[DFT-r2SCAN] amorphous InGaZnO4, Zn atom (bonded to 4 O; 3.72 Å from the defect) at an O vacancy (charge 0; the missing O was bonded to 1 In, 1 Ga and 1 Zn; nearest metals Ga at 1.7 Å, Zn at 1.8 Å, In at 2.4 Å, Zn at 3.2 Å and In at 3.4 Å) (remark: not checked against measurements; a learned potential made the glass; with the core hole its sign may differ): Zn 1s binding energy shift without final-state effects, relative to the Zn average in the defect-free film = 0.03 eV, initial-state chemical shift of the Zn 1s XPS binding energy from the same atom's defect-free value = -0.04 eV